Simulation summary

We ran RPBE on nitrogen interstitial impurity at the Σ3 (112)[1-10] symmetric tilt grain boundary of CsCl-type NiAl (A = 0.80 nm² per solute) (remark: not checked against measurements) and found that its minimum segregation energy over all sites, referenced to an interstitial site in bulk NiAl (negative = attractive) is -0.62 eV.